We ran DFT-PBE on the point defect Nb_Mo in WMoO6 (P4/nmm, tetragonal) (1 out of 4) and found that its calculated energy of the lowest unoccupied state relative to the highest occupied state is 0.000 eV.
We ran HSEsol on a (11-20)-oriented surface of AlCu2InO4 (P-3m1, trigonal) (6.2 Å thick film) and found that its calculated energy band gap is 1.68 eV.
When a neutral Li interstitial in SnGeSiN4 (Cc) (28-atom cell) is calculated with DFT-PBEsol, the greatest distance moved by any host atom is 0.208 Å.
We ran vdW-DF-C09 on a neutral H interstitial in HfTi5N6 (C2/m) (24-atom cell) and found that its electronic DOS in a window of about ±0.4 eV centered on the Fermi energy is 0.377 states/eV per atom.